Computed values

amorphous In-Ga-Zn-O (In:Ga:Zn = 2:1:1), Zn atom (bonded to 4 O; 3.98 Å from the defect) at an O vacancy (charge +2; the missing O was bonded to 1 In, 1 Ga and 2 Zn; nearest metals Zn at 1.9 Å, In at 2.4 Å, Zn at 2.8 Å, Ga at 2.8 Å and Ga at 3.6 Å) by LAK on r2SCAN geometries (remark: such values missed their lab check; a learned potential made the glass; includes a lasting rearrangement of the glass) => C_Q(⁶⁷Zn) 13.1 MHz
unsaturated bond on a Ge atom bonded to three other Ge atoms, close to the interface of GeO$_2$ on Ge(001), 0.9 Å into the Ge from interface 1, total charge +1, reaction: Ge-H + H in a bond of the channel → bare Ge + H2 by HSE06 hybrid DFT (remark: one path at one site in one model; an end point may not be fully relaxed; more than one step, with one saddle converged; the reactants have a lower arrangement; not checked against measurements) => energy barrier from the initial state to the transition state 1.01 eV
phosphorus–vanadium neutral-atom pair in isolation, lowest electronic state found, relative to the separate atoms by scalar-relativistic LDA (remark: not checked against measurements) => interaction potential at an internuclear distance of 1 Å 62.38 eV, interaction potential at an internuclear distance of 1.1 Å 37.47 eV, interaction potential at an internuclear distance of 1.2 Å 22.86 eV, interaction potential at an internuclear distance of 1.3 Å 13.49 eV, interaction potential at an internuclear distance of 1.4 Å 7.251 eV, interaction potential at an internuclear distance of 1.5 Å 2.631 eV
wz-Al$_{0.67}$Sc$_{0.33}$N with a cation-site Y concentration of 8.33%, stress-free, one quasi-random Al28Sc16Y4N48 cell by HSE06 hybrid DFT (remark: this method missed its lab check) => calculated band gap (counting any defect levels) 4.37 eV
gas-phase DEA reaction WSF$_4$ + e⁻ → WSF$_3$ + F⁻ by CCSD(T)//ωB97X-D3(BJ) (remark: not checked against measurements) => 0 K thermochemical limit for the reaction 2.06 eV
HfO2/SiO2 on Si(001), added C atom (bonded to 3 H at 1.08 to 1.09 Å and 1 Si at 1.86 Å; 0.3 Å into the amorphous SiO2 from the Si/SiO2 interface at the channel's upper face) at a Si dangling bond (backed by two Si and one O) with added CH3 (charge 0; 0.2 Å into the amorphous SiO2 from the Si/SiO2 interface at the channel's upper face) in a stack by PBEsol ΔSCF on HSE06 geometries (remark: atoms' shifts narrowly missed their lab check; one small model of the interface) => E$_{VBM}$(Si) − E$_{CL}$(C 1s), calibrated to one experimental line 283.45 eV
YAl3N4 (space group Cm), Mo on Y's site, an ordered alloy by DD-RSH-CAM (remark: less sure for a partly filled d or f shell) => transition level ε(0/-1) measured from the VBM 4.15 eV, transition level ε(0/-1) measured down from the CBM 0.12 eV
alpha-Al2O3 (space group R-3c), Si on Al's site next to interstitial O, in its lowest form at each charge by DD-r2SCAN (remark: not checked against measurements) => transition level ε(-1/-3) measured from the VBM 8.71 eV, d(E$_T$ − E$_V$)/dp, -1/-3 level 42 meV/GPa, linear pressure coefficient of E$_{CBM}$ − ε(-1/-3) 8 meV/GPa
wurtzite AlN (space group P63mc), P on Al's site, charge -2, atom: P with 2 N at 1.84 to 1.85 Å and 2 Al at 2.54 Å, part of the defect by r2SCAN ΔSCF (remark: such values missed their lab check, which had only other elements) => P 2p core-level shift with respect to P_Al in the +2 charge state -6.66 eV, P 2p initial-state CLS vs. P_Al (q = +2) -6.28 eV, core-hole screening contribution to the P 2p binding-energy shift with respect to substitutional P_Al with charge +2 -0.38 eV
CCH$_2$OH_ads on ruthenium (0001) by r2SCAN+rVV10//rev-vdW-DF2 (remark: the same calculation in rev-vdW-DF2 missed its lab check) => ΔE$_{form}$ with CH$_4$, H$_2$O and H$_2$ gases as the energy reference 1.78 eV
amorphous In-Ga-Zn-O (In:Ga:Zn = 1:1:2), Zn atom (bonded to 4 O; to 5 O without the defect; 2.40 Å from the defect) at an O vacancy holding one H (charge +1; as H on metal; the missing O was bonded to 1 In, 1 Ga and 1 Zn; nearest metals Ga at 1.6 Å, In at 2.1 Å, Zn at 2.4 Å, Zn at 3.2 Å and Zn at 3.3 Å) by r2SCAN meta-GGA (remark: such values missed their lab check; a learned potential made the glass) => C_Q(⁶⁷Zn) 31.5 MHz, quadrupolar asymmetry parameter η$_Q$ 0.61
amorphous InGaZnO$_4$, O atom (of a hydroxyl; neighbours In at 2.13 Å (which has 5 O), In at 2.19 Å (6 O); H at 0.979 Å; 0.98 Å from the defect) at interstitial H (charge +1; as a hydroxyl; nearest metals Zn at 2.3 Å, In at 2.5 Å, In at 2.6 Å, Ga at 2.8 Å and Zn at 3.0 Å) by r2SCAN with half a core hole (remark: such values missed their lab check; a learned potential made the glass) => O K-edge XANES onset shift (same atom, with defect minus without) 1.92 eV, O K-edge absorption centroid shift relative to the same atom without the defect 1.40 eV